We ran r²SCAN on a neutral Hg-on-S antisite (next to 3 Hg and 1 Zn) in HgZn2SSe2 (Pm) (24-atom cell) and found that its average outward displacement of the defect's nearest neighbors is -0.023 Å and its maximum host-atom displacement is 0.940 Å.